Simulation summary

We ran r²SCAN-D4//rev-vdW-DF2 on the sublimation 1/2 Al2(C4H11OSi)2(CH2SiMe3)4(s) → AlC12H33OSi3(g) (C4H11OSi has SMILES C[Si](C)(C)C[O-], CH2SiMe3 has SMILES C[Si](C)(C)[CH2-]) (molecular crystal, space group P-1, 2 formula units per primitive cell, hypothetical packing copied from the Ga analogue) (remark: the same calculation in rev-vdW-DF2 missed its lab check on differences between like compounds) and found that its static sublimation energy (no vibrations) is 200.2 kJ/mol and its sublimation enthalpy at 298 K is 194.7 kJ/mol. When solid Fe(C13H21)(P5) (C13H21 has SMILES CC(C)(C)c1cc[c-](C(C)(C)C)c1) (molecular crystal, space group Pca21, 4 formula units per primitive cell, an ordered model of a disordered crystal) is calculated with PBE0-D4//rev-vdW-DF2 (remark: the same calculation in rev-vdW-DF2 missed its lab check on differences between like compounds), the static sublimation energy (no vibrations) is 113.1 kJ/mol, the sublimation enthalpy at 298 K (estimated as the static energy minus 2RT) is 108.2 kJ/mol and the D4 dispersion part of the static sublimation energy is 129.8 kJ/mol.